{"compound": "wurtzite AlN", "system": "strontium atom occupying an aluminum lattice site, charge 0, spin 1/2, about Cs symmetry, nucleus: Al with 4 N at 1.85 to 1.90 Å, 1.9 Å from the atom with the most spin, mean of 2 alike", "method": "HSE06 hybrid DFT", "remark": "the isotropic part lacks core polarization", "smallest-magnitude principal value of the ²⁷Al hyperfine tensor [MHz]": -24.6, "intermediate-magnitude principal value of the ²⁷Al hyperfine tensor [MHz]": -26.3, "largest-magnitude principal component of A(²⁷Al) [MHz]": -26.9}